* K3NaSe [Pm-3m]: PBE crystallographic density Dx 1.38 g/cm³, cohesive energy (E_coh) 1.84 eV/atom, DOS at EF 0.07 per eV per atom